First-principles data

Crystal & Symmetry & measured & Method & Remark & ΔHf [eV/atom] \\
\hline
rhombohedral Y2SnC & R-3m & - & DFT (LDA) & - & -0.6 \\
NaLi2VS2Se2 & Cmm2 & - & PET-MAD-S 1.6 (machine-learned potential) & - & -1.2 \\
tetragonal Cu2TlAlS4 & I-42m & - & r2SCAN+rVV10 & - & -0.7 \\
cubic K2TaRuO6 & Fm-3m & - & BLYP & not the ground state; doubtful: it includes the strain energy of another functional's geometry & -2.1 \\
tetragonal Hf2Zr3Zn & P4/mmm & - & PET-OMat-S (machine-learned potential) & - & -0.1 \\
cubic IrPdMg2 & Fm-3m & - & PET-MAD-S 1.6 (machine-learned potential) & - & -0.5 \\
orthorhombic Rh2CdGa3 & Fmmm & - & PET-MAD-S 1.6 (machine-learned potential) & - & -0.5 \\
tetragonal Cu2ZnI4 & P-42m & - & DFT-r2SCAN & - & -0.5 \\
monoclinic TaNb3P2N2 & Cm & - & optB88-vdW & doubtful: it includes the strain energy of another functional's geometry & -1.0 \\
rhombohedral Cd5Se2Te3 & R3m & - & r2SCAN+D3(BJ) & doubtful: it includes the strain energy of another functional's geometry & -0.6 \\
orthorhombic Ta2NbAsN2 & Amm2 & - & DFT-PBEsol & - & -0.9 \\
Zn3AsBr3 & Pm & - & PET-OMAD-S+D3(BJ) (machine-learned potential) & - & -0.7 \\
rhombohedral BaAgCuSi & R3m & - & MS-B86bl & - & -0.2 \\
ReB3 & R-3m & - & DFT-r2SCAN & - & -0.1 \\
orthorhombic Ag2SnSeTe2 & Cmc2_1 & - & DFT-r2SCAN & - & -0.2 \\
trigonal ZrTa2Rh9 & P-3m1 & - & r2SCAN+rVV10 & - & -0.7 \\
LaNi3Si & P4mm & - & DFT (LDA) & doubtful: it includes the strain energy of another functional's geometry & -0.5 \\
tetragonal SrAg5In & I-4m2 & - & DFT-HSE06 & doubtful: it includes the strain energy of another functional's geometry & -0.2 \\
rhombohedral NaBiSeTe & R3m & - & DFT-r2SCAN & - & -0.7 \\
VPd2Al & Fm-3m & - & DFT-PBEsol & not the ground state & -0.4 \\
ilmenite-type MgGeO3 & R-3 & MgGeO3 (phase not stated): formation enthalpy -1208.3 kJ/mol (298 K) & DFT-r2SCAN & - & -2.3 \\
rhombohedral YInSTe & R3m & - & PET-MAD-S 1.6 (machine-learned potential) & - & -1.4 \\
monoclinic indium(III) sulfide & C2/m & In2S3 (I41/amd): formation enthalpy -355.8 kJ/mol, or -0.7375 eV/atom (298 K) & DFT-PBEsol & - & -0.6 \\
orthorhombic Cd2GaPN4 & Pmn2_1 & - & WC & doubtful: it includes the strain energy of another functional's geometry & -0.2 \\
tetragonal RbKAgNbO4 & I-4 & - & SCAN+rVV10 & - & -2.0 \\
KAlS2 & I-42d & - & r2SCAN+rVV10 & - & -1.5 \\
cubic CoNiZnSn & F-43m & - & DFT-r2SCAN & doubtful & -0.1 \\
monoclinic Te3SeO8 & C2 & - & r2SCAN+D3(BJ)-ATM & doubtful: it includes the strain energy of another functional's geometry & -1.0 \\
Mn3Pt & P63/mmc & - & rev-vdW-DF2 & doubtful: it includes the strain energy of another functional's geometry & -0.2 \\
Li2MgBr4 & Cmmm & - & DFT-HSE06 & - & -1.7 \\
TiHf2Nb3C3 & R3 & - & r2SCAN+SOC & - & -0.7 \\
hexagonal ZrCuSn & P6_3mc & - & optPBE-vdW & - & -0.4 \\